orthorhombic TaSiCSn (Pmm2), -1% [001] uniaxial strain; GGA-PBE; density of states N(E) averaged over approximately EF ± 0.2 eV: 0.639 states/eV per atom
orthorhombic HfNbTi2Si4 (Pmm2), in the unit cell of Ti2NbVSi4; GGA-PBE; density of states N(E) averaged over approximately EF ± 0.2 eV: 0.513 states/eV per atom
WC-type niobium mononitride (P-6m2); AM05; density of states N(E) averaged over approximately EF ± 0.2 eV: 0.119 states/eV per atom; energy difference ΔE with respect to the wurtzite phase: -456.9 meV/atom
hexagonal TlZn3PAs2 (P-6m2); r2SCAN meta-GGA; density of states N(E) averaged over approximately EF ± 0.2 eV: 0.434 states/eV per atom
TaGe2Sb (R3m); GGA-PBEsol; density of states N(E) averaged over approximately EF ± 0.2 eV: 0.545 states/eV per atom; average band velocity magnitude at EF: 3.869 10⁵ m/s
tetragonal PbHgSe2 (P4/mmm), in the unit cell of HgPbS2; r2SCAN meta-GGA; density of states N(E) averaged over approximately EF ± 0.2 eV: 0.203 states/eV per atom; average band velocity magnitude at EF: 8.496 10⁵ m/s
cubic Co3Fe5 (Im-3m), (111) plane strained biaxially by -1.5%; GGA-PBEsol; density of states N(E) averaged over approximately EF ± 0.2 eV: 0.520 states/eV per atom; DOS spin polarization near EF: -35.32 %; maximum atom-resolved spin moment: 2.635 μB; ΔE vs. the undeformed cell: 7.677 meV/atom; average in-plane stress (tensile positive): -7.326 GPa
tetragonal Ru6NbTa (P4/mmm), (001) plane strained biaxially by +0.8%; DFT-LDA; density of states N(E) averaged over approximately EF ± 0.2 eV: 1.119 states/eV per atom; average in-plane stress (tensile positive): 3.045 GPa
corundum-type titanium sesquioxide (R-3c), (10-10) plane strained biaxially by +0.5%; r2SCAN meta-GGA (remark: doubtful); density of states N(E) averaged over approximately EF ± 0.2 eV: 0.368 states/eV per atom
orthorhombic NbTaK2S6 (Pmm2); GGA-PBEsol; density of states N(E) averaged over approximately EF ± 0.2 eV: 0.136 states/eV per atom
B2 silver(I) fluoride; vdW-DF-cx (remark: doubtful); density of states N(E) averaged over approximately EF ± 0.2 eV: 0.126 states/eV per atom
A15 V3Ge; WC (remark: doubtful: the average over energy may be far from the value at the Fermi level itself, and can even change the other way); density of states N(E) averaged over approximately EF ± 0.2 eV: 1.551 states/eV per atom